Simulation summary

| Compound | Space group | Case | Theory | Result | lab value |
|---|---|---|---|---|---|
| pyrochlore Mo2Gd2O7 | - | - | r²SCAN | calculated density 7.41 g/cm3; E_hull (compound itself excluded from the hull) 42 meV/atom; E_coh 6.40 eV/atom; DOS at the Fermi level 0.22 per eV per atom | - |
| rhombohedral Ni7GeC32O32 | R3, rhombohedral | spin polarisation off | r2SCAN+rVV10 | calculated density 2.00 g/cm3; E_coh 5.79 eV/atom; DOS at the Fermi level 0.31 per eV per atom | - |
| hexagonal intermetallic Ba5Bi3 | P6_3/mcm, hexagonal | - | r²SCAN | calculated density 6.03 g/cm3; E_hull (compound itself excluded from the hull) -37 meV/atom; E_coh 3.28 eV/atom | density 6.31 g/cm³ (Mn5Si3 type, X-ray diffraction) |
| monoclinic intermetallic Mg2Ag5Cd5 | C2/m, monoclinic | - | r²SCAN | calculated density 8.45 g/cm3; E_hull (compound itself excluded from the hull) 19 meV/atom; E_coh 2.03 eV/atom; DOS at the Fermi level 0.26 per eV per atom | - |
| Ca3SnTe4 | Cmmm | - | r2SCAN+rVV10 | calculated density 4.81 g/cm3; E_hull (compound itself excluded from the hull) 28 meV/atom; E_coh 3.99 eV/atom | - |
| Li2ZrBr6 | P-31m | - | r2SCAN+rVV10 | calculated density 4.06 g/cm3; E_hull (compound itself excluded from the hull) -23 meV/atom; E_coh 3.69 eV/atom | - |
| monoclinic barium niobium nitride Ba2NbN3 | C2/c, monoclinic | - | r2SCAN+rVV10 | calculated density 5.71 g/cm3; E_hull (compound itself excluded from the hull) -113 meV/atom; E_coh 5.58 eV/atom | - |
| rhombohedral silver platinum iridium selenide Ag2Pt3IrSe8 | R-3m, rhombohedral | - | r2SCAN+rVV10 | calculated density 8.88 g/cm3; E_hull (compound itself excluded from the hull) 31 meV/atom; E_coh 4.19 eV/atom; DOS at the Fermi level 0.36 per eV per atom | - |
| orthorhombic thallium actinium oxide TlAc3O6 | Cmc2_1, orthorhombic | - | r²SCAN | calculated density 8.88 g/cm3; E_hull (compound itself excluded from the hull) -23 meV/atom; E_coh 5.89 eV/atom | - |
| monoclinic intermetallic Sr3CuZn3 | C2/m, monoclinic | - | r²SCAN | calculated density 4.52 g/cm3; E_hull (compound itself excluded from the hull) 24 meV/atom; E_coh 2.12 eV/atom; DOS at the Fermi level 0.70 per eV per atom | - |
| rhombohedral tungsten carbide W9C4 | R32, rhombohedral | - | r²SCAN | calculated density 17.06 g/cm3; E_hull (compound itself excluded from the hull) 119 meV/atom; E_coh 7.85 eV/atom; DOS at the Fermi level 0.39 per eV per atom | - |
| orthorhombic lithium copper silicide LiCu3Si | Cmcm, orthorhombic | - | r²SCAN | calculated density 6.50 g/cm3; E_hull (compound itself excluded from the hull) 32 meV/atom; E_coh 3.74 eV/atom; DOS at the Fermi level 0.23 per eV per atom | - |
| La2Be2GeO7 | P-421m | - | r²SCAN | calculated density 5.45 g/cm3; E_hull (compound itself excluded from the hull) -21 meV/atom; E_coh 6.37 eV/atom | - |
| triclinic LiSiF5 | P-1, triclinic | - | r2SCAN+rVV10 | calculated density 2.98 g/cm3; E_hull (compound itself excluded from the hull) 31 meV/atom; E_coh 4.94 eV/atom | - |
| LiMnI3 | C2/m | - | r2SCAN+U+rVV10 | calculated density 4.13 g/cm3; E_hull (compound itself excluded from the hull) 57 meV/atom | - |
| tetragonal intermetallic CaAg8Zn4 | I4/mmm, tetragonal | - | r²SCAN | calculated density 8.54 g/cm3; E_hull (compound itself excluded from the hull) -9 meV/atom; E_coh 2.52 eV/atom; DOS at the Fermi level 0.33 per eV per atom | - |